Compound  Symmetry  System  Theory  Remark  Result  observed
CoSn₂  -  film with its surfaces parallel to the (101) planes, thickness of about 8 Å, with substitution of the outermost Sn by Sc  PBEsol  -  DOS within ~0.2 eV of EF 0.760 states/eV per atom  -
Mg2CdZnO4  P4mm  (110) surface, 4.4 Å film  PBEsol  -  ionization potential 5.04 eV  -
InGa3As4  P-43m  neutral In vacancy, 32-atom cell  PBEsol  doubtful  total magnetic moment per cell 0.962 μB; maximum site-projected spin moment 0.065 μB  -
SrZrPd2Sb2  R3m  Au substituting for Pd (8-fold site), 7.14% Au  PBEsol  -  computed E_LUMO − E_HOMO 0.000 eV  -
HgZnSSe  P3m1  (112̄0) face, 8.1 Å thin film  HSE06@PBE  -  computed bandgap energy 2.28 eV  -
WGe2  I4/mmm  (100) surface, 10.0 Å film  PBE  -  work function Φ 4.68 eV  -
ScVTa2O8  Imm2  -  MACE-MPA-0 (machine-learned potential)  -  polycrystalline transverse sound velocity 3.626 km s⁻¹; θD from the mean sound velocity 528.5 K  -
delta-AuSn  P6₃/mmc  (101̄0) face, 11.5 Å thin film  MACE-MPA-0 (machine-learned potential)  -  surface energy σ 0.49 J m-2  -
Zn₂SnGeO₆  R3  neutral Ge_Sn defect, 40-atom host supercell  PBEsol  -  computed largest spacing between adjacent energy levels near the Fermi level 1.821 eV; computed E_LUMO − E_HOMO 1.821 eV  -
HfZrN₂Cl₂  R3m  two-dimensional (2D) nanosheet, 1-layer  PET-MAD-S 1.6+D3(BJ) (machine-learned potential)  -  cleavage energy Ecl 0.24 J m-2  -
HfSiO₄  Cmmm  -  BLYP  -  computed bandgap energy 1.91 eV  HfSiO4 (amorphous): band gap = 6.0 eV
Sn2SSe  -  sheet  HSE06  -  computed bandgap energy 1.51 eV  -
Si2GeC  P-4m2  -  GFN1-xTB (tight binding)  -  DOS within ~0.4 eV of EF 0.112 states/eV per atom; highest Gamma-point phonon wavenumber of the calculated cell 490.7 1/cm  -
TiSiO₄  P2/c  (001) face, 8.9 Å thin film  PBEsol  -  conduction band minimum below the vacuum level 4.28 eV  -
C40 NbSi2  P6222  (0001) surface, 8.8 Å film  LDA  -  DOS within ~0.2 eV of EF 0.782 states/eV per atom  -
Zr2NbC3  Immm  -  PBEsol  doubtful: it includes the strain energy of another functional's geometry  formation energy per atom -0.84 eV atom⁻¹  -
BaCaPb₂Ti₄O₁₂  Amm2  -  PBE  -  theoretical density 5.873 g/cm3; avg. NN distance rNN 1.991 Å; lattice parameter a 7.675 Å; lattice parameter b 7.661 Å; c 9.380 Å; average nearest-neighbor distance around Ba (CN = 8) 2.767 Å  -
Ge₃Si₃N₈  P6̄  neutral Si_Ge defect, 28-atom host supercell  LDA  -  computed largest spacing between adjacent energy levels near the Fermi level 3.287 eV; computed E_LUMO − E_HOMO 3.287 eV  -
TiSi2-type TiGe₂  -  (100) face, 3.7 Å thin film  rev-vdW-DF2  -  surface energy σ 1.51 J m-2  -
Ga₂AlAsSb₂  Imm2  (010) face, 8.6 Å thin film  HSE06  -  ionization potential 5.09 eV  -
Mg2SSe  R3m  -  PBE  -  volume per atom 24.9 A^3/atom  -
rock-salt CsBr  Fm-3m  -  MACE-MPA-0 (machine-learned potential)  -  formation energy per atom -1.92 eV atom⁻¹  CsBr (Pm-3m): formation enthalpy = -406 kJ/mol (298 K)
Sn₂CGe  P3m1  (112̄0) face, 7.9 Å thin film  PBEsol  doubtful: it includes the strain energy of another functional's geometry  surface energy σ 0.49 J m-2  -
Cu₂GaInO₄  P3̄m1  Cd_In defect, on 1 of 4 sublattice sites  MACE-MPA-0 (machine-learned potential)  -  ΔE_sub 1.57 eV  -